When La2Cu3ZnGa4 (P-4m2) is calculated with r2SCAN, the R(450 nm) is 49 %, the R(550 nm) is 52 %, the R(633 nm) is 52 % and the R(650 nm) is 54 %.
When ZrPt9Zn2 (P4/mmm) is calculated with r2SCAN, the R(450 nm) is 66 %, the R(550 nm) is 62 %, the R(633 nm) is 56 % and the R(650 nm) is 55 %.
We ran r2SCAN on ZrRhPtAu (Pmmm) and found that its R(450 nm) is 62 %, its R(550 nm) is 63 %, its R(633 nm) is 61 % and its R(650 nm) is 60 %.
We ran r2SCAN on Sc6PdTe2 (P-62m) and found that its R(450 nm) is 41 %, its R(550 nm) is 44 %, its R(633 nm) is 53 % and its R(650 nm) is 53 %.
We ran r2SCAN on Zr3NbAl8 (R3m) and found that its R(450 nm) is 53 %, its R(550 nm) is 53 %, its R(633 nm) is 57 % and its R(650 nm) is 57 %.
When Ti4TaC4 (I4/m) is calculated with r2SCAN, the R(450 nm) is 43 %, the R(550 nm) is 50 %, the R(633 nm) is 54 % and the R(650 nm) is 54 %.
We ran r2SCAN on SrAg4As2 (P42/mnm) and found that its R(450 nm) is 46 %, its R(550 nm) is 52 %, its R(633 nm) is 46 % and its R(650 nm) is 45 %.
We ran r2SCAN on PtAlSn (F-43m) and found that its R(450 nm) is 39 %, its R(550 nm) is 26 %, its R(633 nm) is 48 % and its R(650 nm) is 54 %.
We ran r2SCAN+rVV10 on Ta2Te3 (P21/m) and found that its R(450 nm) is 37 %, its R(550 nm) is 36 %, its R(633 nm) is 40 % and its R(650 nm) is 40 %.
When Nb4Ru5Ir4 (I4/m) is calculated with r2SCAN, the R(450 nm) is 63 %, the R(550 nm) is 63 %, the R(633 nm) is 64 % and the R(650 nm) is 65 %.
When BaRh2B2 (I4/mmm) is calculated with r2SCAN, the R(450 nm) is 35 %, the R(550 nm) is 38 %, the R(633 nm) is 37 % and the R(650 nm) is 37 %.
When Sc6Pt5Ge (P2/m) is calculated with r2SCAN, the R(450 nm) is 28 %, the R(550 nm) is 42 %, the R(633 nm) is 56 % and the R(650 nm) is 58 %.
We ran r2SCAN on Sr2MgIn2 (C2/m) and found that its R(450 nm) is 48 %, its R(550 nm) is 57 %, its R(633 nm) is 58 % and its R(650 nm) is 58 %.
We ran r2SCAN on Sc2Pd (Pnma) and found that its R(450 nm) is 40 %, its R(550 nm) is 47 %, its R(633 nm) is 53 % and its R(650 nm) is 54 %.
We ran r2SCAN on Ti2Ir3Al2 (R-3m) and found that its R(450 nm) is 49 %, its R(550 nm) is 47 %, its R(633 nm) is 49 % and its R(650 nm) is 49 %.
When Y4GaAsS2 (P2/m) is calculated with r2SCAN, the R(450 nm) is 31 %, the R(550 nm) is 34 %, the R(633 nm) is 36 % and the R(650 nm) is 36 %.
We ran r2SCAN on Ni4AlGe (Pmc21) and found that its R(450 nm) is 47 %, its R(550 nm) is 55 %, its R(633 nm) is 60 % and its R(650 nm) is 61 %.
We ran r2SCAN on Sr2Cu3AgP4 (P-4m2) and found that its R(450 nm) is 33 %, its R(550 nm) is 25 %, its R(633 nm) is 37 % and its R(650 nm) is 38 %.
When Mn5As (Cmmm) is calculated with r2SCAN, the R(450 nm) is 48 %, the R(550 nm) is 47 %, the R(633 nm) is 52 % and the R(650 nm) is 53 %.
When Zr2NiSi2 (C2/m) is calculated with r2SCAN, the R(450 nm) is 45 %, the R(550 nm) is 47 %, the R(633 nm) is 52 % and the R(650 nm) is 52 %.
When AgAu6Al (P4/mmm) is calculated with r2SCAN, the R(450 nm) is 52 %, the R(550 nm) is 60 %, the R(633 nm) is 74 % and the R(650 nm) is 77 %.
We ran r2SCAN+rVV10 on Hf2AsSe2 (R-3m) and found that its R(450 nm) is 31 %, its R(550 nm) is 21 %, its R(633 nm) is 36 % and its R(650 nm) is 41 %.
We ran r2SCAN on NbRhAl (P63/mmc) and found that its R(450 nm) is 65 %, its R(550 nm) is 63 %, its R(633 nm) is 64 % and its R(650 nm) is 64 %.
We ran r2SCAN on LaRh2Ga5 (Immm) and found that its R(450 nm) is 48 %, its R(550 nm) is 56 %, its R(633 nm) is 56 % and its R(650 nm) is 57 %.